Computed values

Formula & Symmetry & Functional & L* (CIELAB colour) & a* & CIELAB b* & Chroma (C*ab) \\
\hline
Ga9Co2La & P6/mmm & DFT-r2SCAN & 83 & -2 & 5 & 5 \\
Bi2Au2CaSr & P-3m1 & r²SCAN+rVV10 & 81 & -4 & 2 & 5 \\
Nb5MgO8 & P4/m & DFT-r2SCAN & 69 & -4 & 0.00 & 4 \\
Mn2Fe4GeSi & P-4m2 & DFT-r2SCAN & 77 & 0.00 & 2 & 2 \\
CuPd5Sc2 & Pbam & DFT-r2SCAN & 82 & -1 & -6 & 6 \\
TaZnBa2O6 & Fm-3m & DFT-r2SCAN & 22 & -7 & -19 & 20 \\
ZnCuRuMg & Pmmm & DFT-r2SCAN & 77 & -1 & 1 & 2 \\
Al2AgMgSc4 & R-3m & DFT-r2SCAN & 79 & -1 & 4 & 4 \\
InPt6Y & P4/mmm & DFT-r2SCAN & 81 & 0.00 & -5 & 5 \\
Al16Ni3Sc4 & P4/mmm & DFT-r2SCAN & 80 & -3 & 0.00 & 3 \\
ZrSc2Y & Amm2 & DFT-r2SCAN & 82 & -1 & 2 & 2 \\
Sn2Au3Ag & Cmcm & DFT-r2SCAN & 87 & -1 & 0.00 & 1 \\
AuPdYCa & Amm2 & DFT-r2SCAN & 78 & -9 & 6 & 10 \\
Ba2PdPtAu6 & C2/m & DFT-r2SCAN & 76 & -2 & -1 & 3 \\
RhSrSi2 & Cmcm & DFT-r2SCAN & 69 & 8 & 9 & 12 \\
ZnRu5Y6 & Immm & DFT-r2SCAN & 75 & 4 & 10 & 11 \\
SnInSrBa & Amm2 & DFT-r2SCAN & 73 & 0.00 & -2 & 2 \\
La2Zn5Si & Cmcm & DFT-r2SCAN & 79 & 0.00 & 0.00 & 1 \\
Rh2TaZr & Amm2 & DFT-r2SCAN & 78 & -2 & 3 & 4 \\
BiSnAg2 & P4/mmm & DFT-r2SCAN & 88 & 0.00 & 7 & 7 \\
AuLa4Se2S & P2/m & r²SCAN+rVV10 & 59 & 21 & 17 & 27 \\
PtIrGe & F-43m & DFT-r2SCAN & 82 & -4 & 5 & 6 \\
Nd2MgGe2 & P4/mbm & DFT-r2SCAN & 75 & -1 & 0.00 & 1 \\
Al2Ni4Zr3 & C2/m & DFT-r2SCAN & 78 & 1 & 5 & 5 \\